Computed values

compound & symmetry & system & theory & remark & result \\
\hline
FeSb₂ (iron antimonide) & I4/mcm, #140 & substitutional Co on the Fe site (Co(Fe)), 1 in 8 & DFT-PBEsol & - & density of states N(E) averaged over approximately EF ± 0.4 eV 0.843 states/eV per atom; near-EF spin polarization -1.64 %; total spin moment ms of the cell 1.106 Bohr magnetons; maximum atom-resolved spin moment 1.414 Bohr magnetons \\
CsCl-type RbBr(110) slab & Pm3̄m, #221 & 8.6 Å film & DFT (LDA) & - & E_vac − E_CBM 1.79 eV \\
Cd₄Mg₃ZnTe₈ (cadmium magnesium zinc telluride) & I4̄m2, #119 & - & PET-OMAD-S+D3(BJ) (machine-learned potential) & - & bulk modulus B 43 GPa \\
AgLiS (silver lithium sulfide) & Cmcm, #63 & (100) slab, 9.0 Å film & HSE06@PBE & doubtful: the step to a band edge, which was taken from another method's bands, may not hold here & ionisation energy 5.79 eV \\
ordered Cd₀.₅Zn₀.₅O(110) slab & P4/mmm, #123 & 4.5 Å film & DFT-PBEsol & - & nearest-neighbor distance averaged over all atoms 2.139 Å; film thickness measured between the outermost atomic centers 2.431 Å; shortest nearest-neighbor distance 2.015 Å \\
ordered CdSe₀.₂Te₀.₈ & R3m, #160 & - & DFT-PBEsol & - & CBM effective mass 0.05 mₑ \\
NbBi & I41md & (110) surface, 6.8 Å film & WC & doubtful: it includes the strain energy of another functional's geometry & surface formation energy 0.53 J/m^2 \\
ZrTiC2 & Pmmn & (010) surface, 6.8 Å film & PET-OMAD-S (machine-learned potential) & - & surface formation energy 1.81 J/m^2 \\
RuIn3 & P42/mnm & (001) surface, 7.2 Å film & DFT-PBEsol & - & surface formation energy 1.47 J/m^2 \\
FeTeS & Pmn2₁, #31 & - & MACE-MPA-0 (machine-learned potential) & doubtful: it relaxed to a cell whose proportions differ from the given one's by over 8% & average volume per atom 17.2 Å^3/atom \\
Ir₂PtNiSi₄ (iridium platinum nickel silicide) & Pm, #6 & substitutional Ga on the Si site (Ga(Si)) (site 4 of 4), 6.25% Ga & DFT (LDA) & - & density of states N(E) averaged over approximately EF ± 0.4 eV 0.263 states/eV per atom \\
rhombohedral Al₄C₃(112̄0) slab & R3̄m, #166 & 8.3 Å film & WC & - & ionisation energy 4.72 eV \\
GeSi3 & C2 & - & DFT-PBEsol & doubtful & density of states N(E) averaged over approximately EF ± 0.2 eV 0.116 states/eV per atom \\
Sr₂ZnN₂ (strontium zinc nitride) & I4/mmm, #139 & - & DFT-PBEsol & - & CBM effective mass 0.33 mₑ \\
GeSiO4 & P21 & - & PBE+D3(BJ) & - & calculated band gap 3.83 eV \\
GeC₃ & P4̄m2, #115 & - & HSE03 & - & calculated band gap 2.15 eV \\
ordered Ga₀.₇₅Al₀.₂₅Sb(112̄0) slab & P3m1, #156 & 6.5 Å film & PET-OMAD-S (machine-learned potential) & - & surface formation energy 0.51 J/m^2 \\
Zr2Ti2S5Se3 & - & sheet & PBE+SOC & doubtful: it includes the strain energy of another functional's geometry & enthalpy of formation -1.38 eV/atom \\
Ti₂PtNiSi₂ (titanium platinum nickel silicide) & P2₁/m, #11 & (010) slab, 3.7 Å film & DFT-PBE & - & work function φ 4.45 eV \\
MnFeNi & I4mm & (110) surface, 3.4 Å film & DFT-PBEsol & - & nearest-neighbor distance averaged over all atoms 2.388 Å; film thickness measured between the outermost atomic centers 2.065 Å; shortest nearest-neighbor distance 2.369 Å \\
ordered PtGe₀.₅Si₀.₅(100) slab & Pmma, #51 & 7.5 Å film & RPBE & - & density of states N(E) averaged over approximately EF ± 0.2 eV 0.300 states/eV per atom \\
SnGe & P63mc & Al substituting for Sn, 1 in 18 & DFT (LDA) & - & density of states N(E) averaged over approximately EF ± 0.4 eV 0.111 states/eV per atom \\
6R-PbI₂ & - & 2D slab, 1 layer & revPBE+D3(BJ) & - & ionisation energy 6.23 eV \\
ordered In₀.₄Ga₀.₆As(112̄0) slab & R3m, #160 & 4.1 Å film & DFT-PBEsol & - & ionisation energy 5.21 eV \\